Computed values

We ran r2SCAN+rVV10 with HSE06 band edges on In vacancy in AgCdInS3 (space group Cm) (in the growth that favours it most) (remark: further charges may be stable) and found that its formation energy with the Fermi level at midgap is 2.35 eV.
When hafnium nitride iodide (HfNI) (space group R-3m) is calculated with HSE06 hybrid DFT, the computed Eg (monolayer) is 1.81 eV.
We ran r2SCAN with HSE06 band edges on C on N's site in SrMg3TiN4 (space group I41/a) (site 16f at 0.08 0.08 0.69) and found that its FWHM at 300 K of the luminescence from electron capture by a centre of charge 0 is 0.50 eV.
When a neutral O-site vacancy in 6H-perovskite Ru2InBa3O9 (Wyckoff position 6h (0.51, 0.02, 0.25), in the O-rich limit) is calculated with r2SCAN meta-GGA, the defect formation energy is 3.6 eV.
We ran r2SCAN meta-GGA on diffusion of interstitial Ar in zinc-blende aluminum arsenide (q = 0) and found that its energy barrier for migration in three dimensions is 1.16 eV.
When PdCoZnO4 (101) (space group Imma) (outermost layer a half layer of Co, subsurface Zn, from the bulk band edges) is calculated with HSE06 hybrid DFT, the VBM depth below vacuum is 5.3 eV.
When Co incorporated on the La sublattice in tetragonal lanthanum oxyfluoride is calculated with r2SCAN with HSE06 band edges, the transition level ε(2−/3−) measured from the VBM is 5.51 eV, the transition level ε(2−/3−) measured down from the CBM is 0.86 eV, the transition level ε(3−/4−) measured from the VBM is 6.00 eV and the transition level ε(3−/4−) measured down from the CBM is 0.37 eV.
When C on O's site next to Nb on Hf's site in monoclinic HfO2 (space group P21/c) is calculated with PBE0 (remark: C_O–Nb_Hf(+7) may not be converged; the host may rearrange around C_O(+6); C_O(+6) may not be converged), the E_bind (energy released on pairing) for C_O^•••••• + Nb_Hf^• -> (C_O–Nb_Hf)^••••••• is -1.08 eV.